Computed values

When a neutral Zn antisite on the Ag site (next to 12 Ag, 1 Ca and 1 Zn) in ZnAg11Ca (space group P-1) (26 atoms per supercell) is calculated with BEEF-vdW, the density of states within about 0.4 eV of the Fermi level is 0.322 states/eV per atom.
We ran GAM on the (11-20) surface of Co4Rh3 (space group R-3m) (6.5 Å slab) and found that its work function is 4.24 eV.
We ran r²SCAN on a Pb atom occupying a Sn lattice site (site 1 of 2) in SnZrS3Se (space group P3m1) (1/6 substitution) (remark: doubtful: it includes the strain energy of another functional's geometry) and found that its substitution energy is 1.26 eV.
We ran GGA-PBEsol on the (001) surface of orthorhombic NbSrO3 (11.3 Å slab) and found that its density of states within about 0.2 eV of the Fermi level is 0.376 states/eV per atom.